one H sitting in an O vacancy of amorphous Sn-Zn oxide having Sn:Zn = 2:1 (Fermi level at E_c, μ referenced to ½E[O2] and ½E[H2]) was studied in HSE06 (remark: a learned potential made the glass; not checked against measurements; some of its traps are shallow in r2SCAN, and may ionise in a larger cell; at some sites another trap is over 1 eV lower), where its site-to-site standard deviation of the formation energy in charge state -1 equals 0.71 eV.
Within r²SCAN, interstitial H in amorphous In2O3 (in cells of 150 atoms) (E_F at the CBM, referenced to ½H2) (remark: a learned potential made the glass; not checked against measurements; some of its traps are shallow in r2SCAN, and may ionise in a larger cell) is found to have a site-to-site standard deviation of the formation energy in charge state -1 of 0.71 eV.
Within HSE06, amorphous gallium zinc oxide (2:1 Ga:Zn) with one O replaced by N (Fermi level at E_c, μ referenced to ½E[N2] and ½E[O2]) (remark: a learned potential made the glass; not checked against measurements, and a related check on crystals missed; a single hole may be bound too weakly) is found to have a site-to-site standard deviation of the formation energy in charge state 0 of 0.18 eV.
Within r²SCAN, single hydrogen atom at an oxygen vacancy site in amorphous In-Ga-Sn oxide, cation ratio In:Ga:Sn = 4:1:1 (Fermi level at E_c, μ referenced to ½E[O2] and ½E[H2]) (remark: a learned potential made the glass; not checked against measurements) is found to have a site-to-site standard deviation of the formation energy in charge state +1 of 0.34 eV.
Within HSE06 (relaxed in HSE06), single hydrogen atom at an oxygen vacancy site in amorphous In-Al-Zn oxide, cation ratio In:Al:Zn = 3:1:2 (Fermi level at E_c, μ referenced to ½E[O2] and ½E[H2]) (remark: a learned potential made the glass; not checked against measurements) is found to have a site-to-site standard deviation of the formation energy in charge state +1 of 0.61 eV.
oxygen vacancy in amorphous In–W–Zn–O (In:W:Zn = 3:1:2) (E_F at the CBM, referenced to ½O2) was studied in r²SCAN (remark: a learned potential made the glass; not checked against measurements; single trapped electrons weren't searched, and may be lower in hybrids), where its site-to-site standard deviation of the formation energy in charge state +2 equals 0.48 eV.
Within HISS, F_i defect in amorphous In-Ga-Zn oxide, cation ratio In:Ga:Zn = 1:1:4 (E_F at the CBM, referenced to ½F2) (remark: a learned potential made the glass; not checked against measurements) is found to have a site-to-site standard deviation of the formation energy in charge state -1 of 0.28 eV.
Within DD-PBE0, oxygen vacancy in amorphous In–Sn–O (In:Sn = 9:1) (E_F at the CBM, referenced to ½O2) (remark: a learned potential made the glass; not checked against measurements) is found to have a site-to-site standard deviation of the formation energy in charge state +2 of 0.64 eV.
Within DD-PBE0, an O vacancy in amorphous In-Ga-Sn-Zn oxide (In:Ga:Sn:Zn = 2:1:1:2) (E_F at the CBM, referenced to ½O2) (remark: a learned potential made the glass; not checked against measurements; some of its traps are shallow in r2SCAN, and may ionise in a larger cell) is found to have a site-to-site standard deviation of the formation energy in charge state 0 of 0.44 eV.
Within HSE06, the Cl_O defect in a-In-Ga-Zn-O with a cation ratio of In:Ga:Zn = 4:2:3 (Fermi level at E_c, μ referenced to ½E[Cl2] and ½E[O2]) (remark: a learned potential made the glass; not checked against measurements; some of its traps are shallow in r2SCAN, and may ionise in a larger cell) is found to have a site-to-site standard deviation of the formation energy in charge state -1 of 0.77 eV.
Within HISS, single hydrogen atom at an oxygen vacancy site in amorphous In-Ga-Sn oxide, cation ratio In:Ga:Sn = 1:1:1 (Fermi level at E_c, μ referenced to ½E[O2] and ½E[H2]) (remark: a learned potential made the glass; not checked against measurements; some of its traps are shallow in r2SCAN, and may ionise in a larger cell; at some sites another trap is over 1 eV lower) is found to have a site-to-site standard deviation of the formation energy in charge state -1 of 0.66 eV.
interstitial H in amorphous In-Sn oxide (In:Sn = 1:1) (Fermi level at the conduction band minimum, against ½H2) was studied in HSE06 (relaxed in HSE06) (remark: a learned potential made the glass; not checked against measurements), where its site-to-site standard deviation of the formation energy in charge state +1 equals 0.23 eV and its RMS deviation of the formation energy from its site average (q = -1, q = -1 limited to hydride configurations) equals 0.27 eV.
Within DD-PBE0, interstitial H in amorphous In-Sn-Zn oxide (In:Sn:Zn = 3:1:2) (Fermi level at the conduction band minimum, against ½H2) (remark: a learned potential made the glass; not checked against measurements) is found to have a site-to-site standard deviation of the formation energy in charge state +1 of 0.17 eV and an RMS deviation of the formation energy from its site average (q = -1, q = -1 limited to hydride configurations) of 0.24 eV.
H interstitial in amorphous In-Ta-O (In:Ta = 5:1) (E_F at the CBM, referenced to ½H2) was studied in DD-PBE0 (remark: a learned potential made the glass; not checked against measurements; single trapped electrons weren't searched, and may be lower in hybrids), where its site-to-site standard deviation of the formation energy in charge state +1 equals 0.22 eV and its RMS deviation of the formation energy from its site average (q = -1, q = -1 limited to hydride configurations) equals 0.33 eV.
Within HISS, oxygen vacancy in amorphous In–Ge–O (In:Ge = 5:1) (E_F at the CBM, referenced to ½O2) (remark: a learned potential made the glass; not checked against measurements) is found to have a site-to-site standard deviation of the formation energy in charge state +2 of 0.74 eV.
Within HSE06, one H sitting in an O vacancy of amorphous In-Zn oxide having In:Zn = 5:1 (Fermi level at E_c, μ referenced to ½E[O2] and ½E[H2]) (remark: a learned potential made the glass; not checked against measurements; some of its traps are shallow in r2SCAN, and may ionise in a larger cell; at some sites another trap is over 1 eV lower) is found to have a site-to-site standard deviation of the formation energy in charge state -1 of 0.54 eV.